Calculated properties

[r2SCAN+rVV10] monoclinic PaScTl₂Se₄ in P2/m, #10: states at Fermi level with spin-orbit coupling = 0.53 per eV per atom
[r2SCAN meta-GGA] monoclinic EuCl₂F in C2/c, #15: field gradient Vzz (Cl) = -6.84 ×10²¹ V/m², field gradient's asymmetry (Cl) = 0.25, quadrupole coupling size (Cl) = 13.5 MHz, highest NQR line (Cl) = 6.82 MHz, field gradient Vzz (F) = 4.62 ×10²¹ V/m², field gradient's asymmetry (F) = 0.02
[r2SCAN meta-GGA] orthorhombic SnIrTi in Pnma, #62: formation energy = -0.47 eV per atom
[r2SCAN+rVV10 shifted to the HSE06 gap] CsScSe4 in P4/nbm: calculated onset above band gap = 1.33 eV, onset of direct absorption at 10 per μm = 2.38 eV, direct absorption at 589 nm = 0.023 per μm, efficiency of an ideal solar cell 0.5 μm thick by direct absorption = 5.5 %
[r2SCAN meta-GGA] Nb5Rh in Cmmm: states at the Fermi level = 0.64 per eV per atom
[r2SCAN meta-GGA] La2Pd6Al in R-3m: formation energy = -0.89 eV per atom
[r2SCAN+rVV10] Cs2SnI2Cl4 in I4/mmm: electron density of states mass = 0.44 m_e, effective density of conduction states at 300 K = 7.2e+18 per cm³, distance to the next conduction band = 3.79 eV, hole mass = 1.5 m_e, hole density of states mass = 3.0 m_e, effective density of valence states at 300 K = 1.3e+20 per cm³
[r2SCAN+rVV10] rock-salt thulium monobismuthide: nearest neighbours (Tm–Bi) = 3.10 Å
[r2SCAN meta-GGA] tetragonal AgNbHf₂ in P4/mmm, #123: states at the Fermi level = 0.90 per eV per atom
[r2SCAN+U] Fr2KV3F12 in R-3: volume = 17.3 Å³ per atom
[r2SCAN meta-GGA] ScFe6Sn6 in P6/mmm: elastic constant (C11) = 204 GPa, elastic constant (C12) = 62.3 GPa, elastic constant (C13) = 45.5 GPa, elastic constant (C33) = 249 GPa, elastic constant (C44) = 49.4 GPa
[r2SCAN meta-GGA] orthorhombic PtCo₃Mn₄ in Pmmm, #47: states at the Fermi level per eV per atom of its element (Mn 3d) = 0.61, states at the Fermi level per eV per atom of its element (Co 3d) = 0.81, states at the Fermi level per eV per atom of its element (Pt 5d) = 0.33
[r2SCAN meta-GGA] monoclinic SnY₆As₃S₂ in C2/m, #12: interband ε2 (3 eV) = 8.9, interband ε2 (5 eV) = 7.9
[HSE06 hybrid DFT] SrCuRuO6 in C2: sizes of the largest moments within atomic spheres (Ru) = 0.42 μB
[r2SCAN meta-GGA] Y3Rh2IrZn3 in P-62m: reflectance (450 nm) = 56 %, reflectance (550 nm) = 56 %, reflectance (633 nm) = 56 %, reflectance (650 nm) = 57 %
[r2SCAN+rVV10] trigonal SnInS₃ in P-31m, #162: shear modulus = 10.9 GPa, Young's modulus = 29.3 GPa, Poisson ratio = 0.35, density = 4.46 g/cm³, hydrostatic bulk modulus = 24.7 GPa, universal anisotropy index = 53
[r2SCAN meta-GGA] tetragonal Cu₂Mg₄La in P4₂/mnm, #136: unscreened plasma energy of free electrons = 3.69 eV, least unscreened plasma energy over polarisations = 3.25 eV, lowest plasmon = 11.32 eV, plasmonic quality −ε1/ε2 at 633 nm = 0.66, sunlight absorbed by an opaque piece = 29 %, daylight through a 10 nm film = 24 %
[HSE06 hybrid DFT] Pd2Si in I4/mmm: calculated band gap = 0.00 eV [experiment: Pd2Si (P-62m): band gap = 0 eV (a metal, no gap)]
[r2SCAN meta-GGA] tetragonal Zn₂IrMn in I4/mmm, #139: field gradient Vzz (Mn) = 6.23 ×10²¹ V/m², field gradient's asymmetry (Mn) = 0.00, quadrupole coupling size (Mn) = 49.7 MHz, highest NQR line (Mn) = 14.9 MHz, field gradient Vzz (Zn) = -4.08 ×10²¹ V/m², field gradient's asymmetry (Zn) = 0.00
[r2SCAN meta-GGA] tetragonal BeLiAs in P4/nmm, #129: field gradient Vzz (Li) = -0.012 ×10²¹ V/m², field gradient's asymmetry (Li) = 0.00, quadrupole coupling size (Li) = 0.012 MHz, highest NQR line (Li) = 0.006 MHz, field gradient Vzz (Be) = -0.06 ×10²¹ V/m², field gradient's asymmetry (Be) = 0.00
[r2SCAN meta-GGA] tetragonal Pt₃Ir in P4/nmm, #129: mean Bader basin volume (Ir) = 14.2 Å³, mean Bader basin volume (Pt) = 15.3 Å³
[r2SCAN meta-GGA] trigonal PuAlAcO₆ in P312, #149: nearest neighbours (Al–O) = 1.93 Å, nearest neighbours (Pu–O) = 2.06 Å, nearest neighbours (Ac–O) = 2.54 Å
[r2SCAN+rVV10] triclinic C₂₂H₂₂Cl₂CuN₂O₈S₂ in P-1, #2: other spins edge below the valence band top = 0.24 eV, other spins edge above the conduction band bottom = 1.06 eV
[r2SCAN+rVV10] orthorhombic Rb₃FrI₄ in Cmmm, #65: nearest neighbours (Rb–I) = 3.62 Å, nearest neighbours (Fr–I) = 3.83 Å